PBEsol gives HfNbCN [P4/mmm, No. 123] an energy of formation of -1.28 eV/atom.
PBEsol+D3(BJ) gives GaS [R3m, No. 160] (+1.2% [0001] uniaxial strain) a mean electron mass of 0.40 m_e.
r2SCAN predicts that YTaO4 [P-4m2, No. 115] (remark: doubtful) has a mean electron mass of 0.90 m_e.
HSEsol gives ordered Mg0.5Hg0.5O [P3m1, No. 156] a theoretical band gap of 0.86 eV.
LDA predicts that Pt8GeSi3 [P2/m] (+1% biaxial strain in the (001) plane) has a density of states within about 0.4 eV of the Fermi level of 0.277 states/eV per atom.
PBEsol gives MgZnSiO4 [Imma, No. 74] a lattice constant a of 5.629 Å, a lattice constant b of 5.759 Å, a lattice constant c of 8.518 Å, a density of 4.372 g/cm³, a mean distance to the nearest neighbour of 1.854 Å and a shortest distance from Zn to its first shell of neighbours of 2.031 Å.
HSE06 predicts that ordered SrZr0.5Ti0.5O3 [I4/m, No. 87] (under an applied pressure of 6 GPa) has a theoretical band gap of 4.40 eV.
LDA predicts that ordered ZnSe0.5Te0.5 [P3m1, No. 156] has an elastic Debye temperature of 251.5 K.
LDA gives BaPbTi2O6 [I4mm, No. 107] (+1.6% (001) biaxial strain) a theoretical smallest direct gap of 1.971 eV.
PBE predicts that ordered Ge0.75Si0.25 [P-4m2, No. 115] (-1.5% [100] uniaxial strain) (remark: doubtful: the gap is so narrow that the bands may be crossed or inverted) has a theoretical smallest direct gap of 0.378 eV.
GW (G0W0 from PBE) predicts that SnSiO4 [Cmmm] has a theoretical band gap of 4.14 eV.
PBE+D3(BJ) predicts that ordered Nb0.5Ta0.5O2 [Cm, No. 8] has an energy of formation of -2.27 eV/atom.
SevenNet-l3i5 (machine-learned potential) gives Fe3Co4Ni5 [Pmm2] (+1.8% shear strain between [001] and [010]) an energy relative to the unstrained cell of 1.556 meV/atom and a shear stress of 2.524 GPa.
vdW-DF2 gives Sr3CuFe2O6 [P4/mmm, No. 123] a net moment of 0.52 μB/atom.
PET-OMAD-S+D3(BJ) (machine-learned potential) gives ordered InP0.5As0.5 [P3m1, No. 156] an elastic constant C44 of 23.37 GPa, a Poisson's ratio (Hill average) of 0.315, a Vickers hardness (empirical estimate) of 4.072 GPa, a longitudinal speed of sound in a polycrystal of 4.320 km/s, a transverse speed of sound in a polycrystal of 2.243 km/s and an elastic Debye temperature of 252.3 K.
LDA gives MoAl [P-6m2, No. 187] a density of states within about 0.2 eV of the Fermi level of 0.639 states/eV per atom and a mean Fermi velocity of 5.930 10⁵ m/s.
PBE gives VFeN2 [P-4m2] (remark: doubtful: it includes the strain energy of another functional's geometry) an energy of formation of -0.40 eV/atom.
PBE predicts that Ge2CSe6 [C222, No. 21] has a lattice constant a of 6.502 Å, a lattice constant b of 12.34 Å, a lattice constant c of 6.957 Å, a density of 3.754 g/cm³, a mean distance to the nearest neighbour of 2.197 Å and a shortest distance from C to its first shell of neighbours of 2.019 Å.
LDA gives ordered Ta0.5Nb0.5P [Pc, No. 7] (remark: doubtful: it includes the strain energy of another functional's geometry) an energy of formation of -1.09 eV/atom.
PBE gives ordered Si0.5Ge0.25Sn0.25 [P3m1, No. 156] (-2% (0001) biaxial strain) a strain normal to the (0001) plane of 0.717 %.
MACE-MPA-0 (machine-learned potential) gives Pd3Cu3Sn2 [R-3m, No. 166] a volume of 15.5 Å³/atom.
rev-vdW-DF2 predicts that Sn2SiC [P-6m2, No. 187] has a volume of 25.3 Å³/atom.
PBE0 gives In2SbAs [P-4m2] (P-4m2 order with 67% unlike pairs) (remark: doubtful: it includes the strain energy of another functional's geometry) an energy relative to the P-4m2 order with 33% unlike pairs of 3.324 meV/atom.
PBEsol gives K2NaAsCl6 [Fm-3m] (at 2 GPa) a theoretical band gap of 3.01 eV.